With PBEsol, we obtain for the Σ51 (551)[1-10] symmetric tilt grain boundary in fcc Cu (bicrystal model of 48 sites under tension normal to the boundary plane, in-plane strain held at zero, 0 K, min. width 2.5 Å, boundary-to-boundary distance 12 Å, 450 eV basis cutoff) (remark: not checked against measurements; a rearranged structure's, as its atoms slid first; usually a few % past an instability) an ideal strength in tension, taken as the highest normal stress of 20.8 GPa.

Calculations on the Σ11 (332)[1-10] symmetric tilt grain boundary in bcc Mo (pulled along its normal at 0 K with the lateral lattice held, 38-site bicrystal 4.5 Å across at its narrowest with boundaries 13 Å apart, 450 eV cutoff) with r2SCAN (remark: not checked against measurements; usually a few % past an instability) yield an ideal strength in tension, taken as the highest normal stress of 27.2 GPa.

Calculations on Sn (I41/amd) (white-tin-type structure, in tension along [100], other stresses relaxed) with r2SCAN (remark: this method missed its lab check; the functionals may not fail in the same way; the crystal gives way abruptly) yield an ideal tensile strength (first maximum of the true stress) of 2.51 GPa.

Calculations on the Σ9 (221)[1-10] symmetric tilt grain boundary in fcc Ag (pulled along its normal at 0 K with the lateral lattice held, 80-site bicrystal 5.8 Å across at its narrowest with boundaries 14 Å apart, 450 eV cutoff) with RPBE (remark: not checked against measurements; usually a few % past an instability) yield an ideal strength in tension, taken as the highest normal stress of 5.6 GPa.

With HSE06 on r²SCAN geometries, we obtain for CaO (Fm-3m) (in tension along [111], other stresses relaxed) (remark: the same calculation in r2SCAN missed its lab check; in r2SCAN an instability sets in before the peak) an ideal tensile strength estimated at the r2SCAN peak strain of 55.7 GPa.

Calculations on ZnO (P63mc) (wurtzite structure, in tension along [2-1-13], other stresses relaxed) with HSE06 on r²SCAN geometries (remark: the same calculation in r2SCAN missed its lab check) yield an ideal tensile strength estimated at the r2SCAN peak strain of 22.8 GPa.

Calculations on an ordered alloy with Te substituting for 1 of 8 As atoms in GaAs (No. 216) (F4̄3m Ga₈As₇Te cell, zero net charge, [111] tensile loading, transverse and shear stresses relaxed) with RPBE (remark: not checked against measurements; earlier instabilities weren't tested) yield an ideal tensile strength (first maximum of the true stress) of 7.51 GPa, an engineering strain corresponding to the ideal tensile strength of 13.8 % and a relative change in theoretical tensile strength σth vs. the pure host of -21.5 %.

Calculations on ZrAl₃ (No. 139) (D0₂₃ type, tensile loading in the [001] direction under uniaxial stress) with PBEsol (remark: the same calculation in r2SCAN missed its lab check; in r2SCAN an instability sets in before the peak) yield an ideal tensile strength (first maximum of the true stress) of 21.3 GPa.

Calculations on an ordered alloy with Cd on 1 of 8 In sites in InP (F-43m) (neutral In7CdP8 cell of symmetry F-43m, in tension along [111], other stresses relaxed) with r2SCAN (remark: not checked against measurements; earlier instabilities weren't tested) yield an ideal tensile strength (first maximum of the true stress) of 12.6 GPa, an engineering strain corresponding to the ideal tensile strength of 17.5 % and a relative change in theoretical tensile strength σth vs. the pure host of 0.2 %.

With RPBE, we obtain for RuO2 (P42/mnm) (rutile-type structure, in tension along [100], other stresses relaxed) (remark: the same calculation in r2SCAN missed its lab check; in r2SCAN an instability sets in before the peak) an ideal tensile strength (first maximum of the true stress) of 35.7 GPa.

With HSE06 on r²SCAN geometries, we obtain for MgF₂ (No. 136) (rutile type, tensile loading in the [100] direction, transverse and shear stresses relaxed) (remark: the same calculation in r2SCAN missed its lab check) an ideal tensile strength estimated at the r2SCAN peak strain of 15.5 GPa.

Calculations on CdS (No. 186) (wurtzite, uniaxial tension along [21̄1̄0], all other stress components relaxed) with r2SCAN (remark: this method missed its lab check) yield an ideal tensile strength (first maximum of the true stress) of 6.08 GPa and an ideal strength to Young's modulus ratio of 0.125.

With RPBE, we obtain for TaC (No. 225) (under [110] uniaxial tensile stress) (remark: the same calculation in r2SCAN missed its lab check; in r2SCAN an instability sets in before the peak) an ideal tensile strength (first maximum of the true stress) of 57.4 GPa.

With RPBE, we obtain for HfB2 (P6/mmm) (AlB2-type structure, in tension along [2-1-10], other stresses relaxed) (remark: the same calculation in r2SCAN missed its lab check; in r2SCAN an instability sets in before the peak) an ideal tensile strength (first maximum of the true stress) of 57.5 GPa.

With HSE06 on r²SCAN geometries, we obtain for AlN (No. 216) (under [111] uniaxial tensile stress) (remark: the same calculation in r2SCAN missed its lab check) an ideal tensile strength estimated at the r2SCAN peak strain of 43.0 GPa.

With PBEsol, we obtain for a perfect crystal of fluorite CoSi2 (tensile strain along the normal of (111), 0 K, laterally clamped with no shear, minimum cell that admits no slip) (remark: not checked against measurements) an ideal strength in tension, taken as the highest normal stress of 33.9 GPa.